Computed values

triclinic ZrIn7S8 (space group P1), middle impurity pair | GGA-PBEsol | shortest Zr···Zr pair distance d_min 3.426 angstrom